Computed values

polar orthorhombic (Pca21) Hf0.25Zr0.75O2 with Y on 6.25% of the cation sites and compensating vacancies on 1.56% of the O sites, stress-free, one quasi-random Zr23Hf7Y2O63 cell, single domain, axis 1 the long one and 3 along the polarization as counted from fluorite by r²SCAN (remark: not checked against measurements) → elastic constant C11 345 GPa, elastic constant C22 377 GPa, elastic constant C33 376 GPa, elastic constant C23 125 GPa, elastic constant C13 106 GPa, elastic constant C12 137 GPa
Pca2₁ ZrO₂ with La on 3.12% and V on 3.12% of the cation sites, stress-free, one quasi-random Zr30LaVO64 cell, single domain, axis 1 the long one and 3 along the polarization as counted from fluorite by GGA-PBEsol (remark: not checked against measurements) → elastic constant C11 296 GPa, elastic constant C22 353 GPa, elastic constant C33 344 GPa, elastic constant C23 121 GPa, elastic constant C13 94 GPa, elastic constant C12 118 GPa
polar orthorhombic (Pca2_1) Hf₀.₅Zr₀.₅O₂, Gd on 6.25% of cation sites, Ge on 3.12% of cation sites, compensating O vacancies on 1.56% of O sites, stress-free, one quasi-random Zr15Hf14Gd2GeO63 cell, single domain, axis 1 the long one and 3 along the polarization as counted from fluorite by LDA (remark: not checked against measurements) → elastic constant C11 357 GPa, elastic constant C22 397 GPa, elastic constant C33 389 GPa, elastic constant C23 138 GPa, elastic constant C13 124 GPa, elastic constant C12 155 GPa
polar orthorhombic (Pca2_1) ZrO₂, La on 3.12% of cation sites, Sc on 3.12% of cation sites, compensating O vacancies on 1.56% of O sites, stress-free, one quasi-random Zr30LaScO63 cell, single domain, axis 1 the long one and 3 along the polarization as counted from fluorite by HSE (remark: not checked against measurements) → elastic constant C11 335 GPa, elastic constant C22 378 GPa, elastic constant C33 379 GPa, elastic constant C23 122 GPa, elastic constant C13 98 GPa, elastic constant C12 128 GPa
Ca and Ge co-doped wurtzite GaN (12.5% and 12.5% of cation sites, respectively), stress-free, one quasi-random Ga36Ca6Ge6N48 cell, single domain by r2SCAN+rVV10 (remark: not checked against measurements) → elastic constant C11 292 GPa, elastic constant C12 128 GPa, elastic constant C13 101 GPa, elastic constant C33 309 GPa, elastic constant C44 78 GPa
ZrO₂:(Al,H) in the polar Pca2₁ phase, 3.12% cation-site Al and 1.56% anion-site H, stress-free, one quasi-random Zr31AlO63H cell, single domain, axis 1 the long one and 3 along the polarization as counted from fluorite by GGA-PBEsol (remark: not checked against measurements) → elastic constant C11 351 GPa, elastic constant C22 366 GPa, elastic constant C33 354 GPa, elastic constant C23 122 GPa, elastic constant C13 108 GPa, elastic constant C12 139 GPa
Pca21 HfO₂ with N replacing 1.56% of the anions and H replacing 1.56% of the anions, stress-free, Hf32O62NH cell, single domain, axis 1 the long one and 3 along the polarization as counted from fluorite by LDA (remark: not checked against measurements) → elastic constant C11 432 GPa, elastic constant C22 416 GPa, elastic constant C33 408 GPa, elastic constant C23 142 GPa, elastic constant C13 137 GPa, elastic constant C12 172 GPa
Pca2₁ HfO₂ with Y on 12.5% and W on 6.25% of the cation sites, stress-free, one quasi-random Hf26Y4W2O64 cell, single domain, axis 1 the long one and 3 along the polarization as counted from fluorite by GGA-PBEsol (remark: not checked against measurements) → elastic constant C11 321 GPa, elastic constant C22 357 GPa, elastic constant C33 357 GPa, elastic constant C23 119 GPa, elastic constant C13 99 GPa, elastic constant C12 124 GPa